Simulation summary

r2SCAN run on scandium trialuminide (Al₃Sc) [Pm3̄m, no. 221], L1_2 structure, uniaxial compression along [110], all other stress components relaxed finished: [001] lateral strain at a longitudinal compressive strain of 0.8% = 0.1 %, [001] lateral strain at a longitudinal compressive strain of 2% = 0.3 %, [001] lateral strain at a longitudinal compressive strain of 4% = 0.7 %, [001] lateral strain at a longitudinal compressive strain of 6% = 1.0 %, [001] lateral strain at a longitudinal compressive strain of 8% = 1.4 %, [001] lateral strain at a longitudinal compressive strain of 10% = 1.7 %
r2SCAN run on silver (Ag) [Fm3̄m, no. 225], under uniaxial tension along [100], all other stress components relaxed (remark: past the first instability in r2SCAN) finished: [010] lateral strain at a longitudinal tensile strain of 27.5% = -6.1 %, [010] lateral strain at a longitudinal tensile strain of 30% = -6.2 %, [010] lateral strain at a longitudinal tensile strain of 32.5% = -6.4 %, [010] lateral strain at a longitudinal tensile strain of 35% = -6.6 %, [010] lateral strain at a longitudinal tensile strain of 37.5% = -6.7 %, [010] lateral strain at a longitudinal tensile strain of 40% = -6.8 %
r2SCAN run on silicon carbide (SiC) [F4̄3m, no. 216], under uniaxial tension along [221], all other stress components relaxed finished: [11̄0] lateral strain at a longitudinal tensile strain of 15% = 0.4 %, [11̄0] lateral strain at a longitudinal tensile strain of 17.5% = 0.5 %, [11̄0] lateral strain at a longitudinal tensile strain of 18.1% = 0.5 %, [11̄0] lateral strain at a longitudinal tensile strain of 18.8% = 0.5 %, [11̄0] lateral strain at a longitudinal tensile strain of 20% = 0.5 %
r2SCAN run on molybdenum (Mo) [Im3̄m, no. 229], ordered alloy with niobium at a site fraction x = 1/16 on the molybdenum sublattice, neutral Mo₁₅Nb supercell, space group Pm-3m, uniaxial tension along [100], transverse stresses relaxed finished: [010] lateral strain at a longitudinal tensile strain of 1% = -0.3 %, [010] lateral strain at a longitudinal tensile strain of 2.5% = -0.6 %, [010] lateral strain at a longitudinal tensile strain of 5% = -1.2 %, [010] lateral strain at a longitudinal tensile strain of 7.5% = -1.8 %, [010] lateral strain at a longitudinal tensile strain of 10% = -2.4 %, [010] lateral strain at a longitudinal tensile strain of 12.5% = -3.2 %
r2SCAN run on germanium (Ge) [Fd3̄m, no. 227], ordered alloy with aluminum at a site fraction x = 1/16 on the germanium sublattice, charge-neutral Ge₁₅Al cell with F4̄3m symmetry, under [111] uniaxial tensile stress, remaining stresses zero finished: lateral strain ε_lat normal to the plane containing the load axis and [11̄0] at 15% longitudinal tensile strain = -1.8 %, lateral strain ε_lat normal to the plane containing the load axis and [11̄0] at 17.5% longitudinal tensile strain = -1.8 %, lateral strain ε_lat normal to the plane containing the load axis and [11̄0] at 18.6% longitudinal tensile strain = -2.0 %, lateral strain ε_lat normal to the plane containing the load axis and [11̄0] at 20% longitudinal tensile strain = -2.0 %, lateral strain ε_lat normal to the plane containing the load axis and [11̄0] at 22.5% longitudinal tensile strain = -2.4 %
r2SCAN run on Ru [Fm-3m], under a constant hydrostatic pressure of 8 GPa, in tension along [100], other stresses relaxed, stress and strain counted from the hydrostatic state (remark: past the first instability in r2SCAN) finished: [010] lateral strain at a longitudinal tensile strain of 25% = -5.6 %, [010] lateral strain at a longitudinal tensile strain of 27.5% = -6.0 %, [010] lateral strain at a longitudinal tensile strain of 30% = -6.5 %, [010] lateral strain at a longitudinal tensile strain of 32.5% = -6.9 %
r2SCAN run on scandium nitride (ScN) [Fm3̄m, no. 225], under uniaxial tension along [100], all other stress components relaxed (remark: past the first instability in r2SCAN) finished: [010] lateral strain at a longitudinal tensile strain of 5% = -0.9 %, [010] lateral strain at a longitudinal tensile strain of 7.5% = -1.3 %, [010] lateral strain at a longitudinal tensile strain of 10% = -1.7 %, [010] lateral strain at a longitudinal tensile strain of 12.5% = -2.0 %, [010] lateral strain at a longitudinal tensile strain of 15% = -2.3 %, [010] lateral strain at a longitudinal tensile strain of 17.5% = -2.5 %
r2SCAN run on tungsten (W) [Im3̄m, no. 229], ordered alloy with bismuth at a site fraction x = 1/16 on the tungsten sublattice, neutral W₁₅Bi supercell, space group Pm-3m, uniaxial tension along [100], transverse stresses relaxed finished: [010] lateral strain at a longitudinal tensile strain of 15% = -4.8 %, [010] lateral strain at a longitudinal tensile strain of 17.5% = -5.7 %, [010] lateral strain at a longitudinal tensile strain of 20% = -6.8 %